Computed values

According to r2SCAN+rVV10, Ba₅PdI₄ in C2/m, No. 12 has an average volume per atom of 42 Å³ per atom.
At the r2SCAN meta-GGA level, Y3Rh2Si3 in Cmcm (remark: metallic, and in good metals electrons carry most of the heat) shows a Pugh's ductility index (B/G) of 1.68, a longitudinal speed of sound of 5.85 km s⁻¹, a transverse sound velocity of 3.38 km s⁻¹, a mean sound speed of 3.75 km s⁻¹, a ΘD of 417 K and a minimum lattice thermal conductivity κ_min of 0.98 W m-1 K-1.
According to r2SCAN+rVV10 shifted to the HSE06 gap, C₅H₃AgBrNO₃S in C2/c, No. 15 has a photon energy at which the direct absorption coefficient reaches 1 μm⁻¹ of 4.02 eV, a calculated optical absorption onset relative to Eg of 0.21 eV, a photon energy at which the direct absorption coefficient reaches 10 μm⁻¹ of 5.15 eV, a linear absorption coefficient (direct transitions, 589 nm) of 0.00 per μm and an ideal solar cell efficiency for a 0.5 μm thick absorber with direct absorption only of 0.0 %.
According to r2SCAN meta-GGA, LiScO₂ (lithium scandate) in I4₁/amd, No. 141 has an average Li Bader charge of 0.90 e, an average Sc Bader charge of 2.06 e and an average O Bader charge of -1.48 e.
At the r2SCAN+rVV10 level, FrFe₂Te₃ in Cmcm, No. 63 shows an effective electron mass in the c direction of 2.0 m0, an electron effective mass along [010] of 2.9 m0 and a conduction-band effective mass along a of 3.8 m0.
At the r2SCAN meta-GGA level, HoCr₆Ge₆ in Amm2, No. 38 shows a Ge–Ge nearest-neighbor distance of 2.54 angstrom, a Cr–Cr nearest-neighbor distance of 2.55 angstrom, a shortest Cr–Ge distance of 2.56 angstrom and a shortest Ho–Ge distance of 2.87 angstrom.
According to r2SCAN meta-GGA, CoIr₅Ga₄ in P4/mmm, No. 123 has a D(EF) of 0.28 per eV per atom.
According to r2SCAN meta-GGA, Au₂ZnGa₂ in P3̄m1, No. 164 has a formation energy of -0.2 eV atom⁻¹.
According to r2SCAN meta-GGA, Sc₄CoRu₃ in I4/mmm, No. 139 (remark: metallic, and in good metals electrons carry most of the heat) has a Pugh's ductility index (B/G) of 2.23, a longitudinal speed of sound of 5.49 km s⁻¹, a transverse sound velocity of 2.91 km s⁻¹, a mean sound speed of 3.25 km s⁻¹, a ΘD of 383 K and a minimum lattice thermal conductivity κ_min of 0.98 W m-1 K-1.
According to r2SCAN+rVV10, Li₂ScGaBr₆ in R3, No. 146 has an EFG Vzz (Sc) of 0.108 ×10²¹ V/m², an EFG asymmetry (Sc) of 0.00, a magnitude of CQ(Sc) of 0.575 MHz, a highest-frequency Sc NQR line of 0.123 MHz, an EFG Vzz (Ga) of 0.80 ×10²¹ V/m² and an EFG asymmetry (Ga) of 0.00.
According to r2SCAN meta-GGA, La6Zn5Al in Cmmm has a 400–700 nm absorption cross section per volume of a sphere in water in the small-particle limit of 18 μm²/μm³ and a 700–1350 nm absorption cross section per volume of a sphere in water in the small-particle limit of 4.5 μm²/μm³.
At the r2SCAN meta-GGA level, ScNiPdZn in F4̄3m, No. 216 shows a real part of the dielectric constant at a wavelength of 633 nm of -4.5 and an imaginary part of the dielectric function at 633 nm of 11.